DFT results

When Ca on C's site in 4H-SiC (P63mc) (4H polytype, hexagonal (h) C site, charge +3, 1 unpaired electron, Ca relaxed off the site) is calculated with hybrid DFT (HSE06) (remark: rough, as its electronic state depends on the k-points), the Ca–Si distance for the 2 nearest Si atoms among the neighbors of Ca and of its initial site is 2.37 Å, the spring constant for stretching between calcium and each of the 2 closest silicon atoms adjacent to it or to its initial position is 13.0 eV/Å², the Ca–C distance for the 4 nearest C atoms among the neighbors of Ca and of its initial site is 2.52 Å, the spring constant for stretching between calcium and each of the 4 closest carbon atoms adjacent to it or to its initial position is 2.2 eV/Å², the distance r(Ca–Si) to the 3rd nearest of the Si atoms adjacent to Ca or to its site before relaxation is 2.65 Å and the Ca–Si stretching force constant for the 3rd nearest Si among the neighbors of Ca and of its initial site is 7.5 eV/Å².